First-principles data

Task: estimate the DFT-r2SCAN result for monoclinic Ca$_3$Ni$_4$Cu$_2$ [C2/m].
Answer: interband ε$_2$ at 3 eV 10 and interband ε$_2$ at 5 eV 4.3

Task: estimate the DFT-HSE06 result for orthorhombic CaMg$_2$VF$_8$ [Cmmm].
Answer: theoretical band-gap energy 3.89 eV

Q: What does r2SCAN+rVV10 shifted to the HSE06 gap give for rhombohedral Na$_4$La$_3$BiS$_8$ [R$\bar{3}$m]?
A: The RI (long-wavelength limit) is 2.38, the electronic dielectric constant is 5.66, the refractive index at a wavelength of 589 nm is 2.53, the long-wavelength Δn is 0.146, the refractive-index anisotropy at 589 nm is 0.184 and the Abbe no. is 12.

Task: estimate the DFT-r2SCAN result for orthorhombic NaScP$_2$S$_6$ [Fdd2].
Answer: elastic stiffness constant C$_{11}$ 15.4 GPa, elastic stiffness constant C$_{12}$ 11.1 GPa, elastic stiffness constant C$_{13}$ 11.2 GPa, elastic stiffness constant C$_{22}$ 27.1 GPa, elastic stiffness constant C$_{23}$ 14.9 GPa and elastic stiffness constant C$_{33}$ 62.8 GPa